{"compound": "tetragonal ordered Sn0.5Ge0.5", "space_group": "P-4m2", "system": "Mn_Sn (site 1 of 2), 1 out of 16", "method": "DFT (r2SCAN)", "density of states within about 0.4 eV of the Fermi energy [states/eV per atom]": 0.170, "spin polarization near the Fermi level [%]": 12.97, "M_tot per cell [Bohr magnetons]": 4.126, "maximum spin magnetic moment on a single atom [Bohr magnetons]": 4.063}
{"compound": "tetragonal Ag1 P1 Pd5", "space_group": "P4/mmm", "system": "Pt_Ag, 1 out of 4", "method": "hybrid DFT (HSE06)", "density of states within about 0.4 eV of the Fermi energy [states/eV per atom]": 0.365}
{"compound": "tetragonal Mn1 Pd5 S1", "space_group": "P4/mmm", "system": "Co_Mn, 1 out of 4", "method": "DFT (r2SCAN)", "cell length a [Å]": 3.931, "lattice constant c [Å]": 6.842, "⟨d⟩ from the doped site to its 12 NNs [Å]": 2.761, "lattice volume change on a per-atom basis [%]": -0.492}
{"compound": "monoclinic La2 Na1 S1 Se3 Tl1", "space_group": "Pm", "method": "DFT-PBEsol", "computed VBM–CBM gap [eV]": 1.4}